Crystal	Case	Functional	Remark	W 4f7/2 core-electron binding energy (CEBE) from E<sub>F</sub> on a scale anchored to one measured line [eV]	ΔE<sub>B</sub>(W 4f7/2) relative to the substrate line [eV]	Initial-state contribution to the W 4f7/2 core-level shift relative to the substrate peak [eV]	Final-state contribution to the W 4f7/2 core-level shift relative to the substrate peak [eV]
bare W(110) surface	surface W atom (bonded to 10 W, and to Cl of the adsorbate; level with the adsorbate-free surface's top heavy atom; one of 3 alike) beside intact adsorbed SiHCl3, coverage 0.88 × 10¹⁴ cm⁻²	r²SCAN ΔSCF on r²SCAN+rVV10 geometries	its lab check passed, but had no case like this; at best metastable, as a reacted form is lower	31.20	-0.19	-0.01	-0.18